First-principles data

| compound | symmetry | case | theory | remark | equilibrium activation energy Q for diffusion via Ru vacancies in the Ru-rich limit, measured from its lowest-energy site [eV] | equilibrium E<sub>a</sub> for Ru-vacancy-assisted diffusion from the ground-state site, Ti-rich [eV] |
|---|---|---|---|---|---|---|
| RuTi | Pm-3m | Cu dissolved, element-rich limits at μ<sub>i</sub> = μ<sub>i</sub>(pure element) or where a vacancy formation energy reaches zero, other compounds neglected | PBEsol on r²SCAN geometries | the same calculation in r2SCAN missed its lab check; this route is in doubt | 7.96 | 5.13 |